Simulation summary

- rock salt yttrium monosulfide: SevenNet-0 (machine-learned potential) (remark: without LO-TO splitting) highest-frequency Γ mode without LO–TO splitting 228 cm⁻¹